Calculated properties

Compound & Space group & Case & Method & Surface energy per unit area [J m⁻²] \\
\hline
(10$\bar{1}$0)-oriented Sc$_5$Sn$_3$ surface & P6$_3$/mcm, No. 193 & Sn-terminated, with Sc beneath & r2SCAN & 1.3 \\
(110)-oriented Y$_2$MgSi$_2$ surface & P4/mbm, No. 127 & terminated by half a layer of Mg, with Y beneath & r2SCAN & 1.5 \\
(10$\bar{1}$)-oriented Ag$_3$PO$_4$ surface & C2/c, No. 15 & terminated by half a layer of Ag, with O beneath & r2SCAN & 0.5 \\
(100)-oriented melilite-type Pr$_2$Be$_2$GeO$_7$ surface & - & O-terminated, with Pr beneath & r2SCAN & 1.3 \\
(001)-oriented AgMgSn$_2$Te$_4$ surface & P2/m, No. 10 & terminated by half a layer of AgSn, with Te beneath & r²SCAN+rVV10 & 0.5 \\
(110)-oriented FeHfSbO$_6$ surface & P4$_2$nm, No. 102 & terminated by 3 O, with Fe$_2$Hf$_2$Sb$_2$O$_6$ beneath & r²SCAN+U & 1.2 \\
LiBeP & P4/nmm & (001) surface, ending in Li over P & r2SCAN & 0.4 \\
(100)-oriented Ca$_5$Si$_4$ surface & C2/m, No. 12 & Ca-terminated, with CaSi beneath & r2SCAN & 0.6 \\
(11$\bar{2}$0)-oriented SrTiO$_3$ surface & R$\bar{3}$c, No. 167 & terminated by 2 O, with O beneath & r2SCAN & 1.2 \\
(10$\bar{1}$0)-oriented AlB2-type U$_2$Ti surface & - & U-terminated, with Ti beneath & r2SCAN & 2.6 \\
Cu2HgSiSe4 & Pmn21 & (010) surface, ending in 2 Se over 2 Cu & r2SCAN & 0.2 \\
(010)-oriented Ba$_2$CaUO$_6$ surface & P2$_1$/c, No. 14 & O-terminated, with O and Ba$_2$CaUO$_2$ beneath & r2SCAN & 1.0 \\